reaction Rh(EtCp)(chd)* → Rh(cyclo[C(CHCH3)CHCHCHCH])(chd)* + H* on Rh(211) precovered with 7.3 CO per nm², 1.78 nm² cell, chd: 1,3-cyclohexadiene / rev-vdW-DF2 / dTS(C-H), breaking bond 1.61 Å / magnitude of the imaginary frequency at the transition state in the rigid-slab approximation 503 cm^-1 / net Bader charge of the adsorbate at the transition state 0.77 e / ZPE correction to the forward barrier -0.15 eV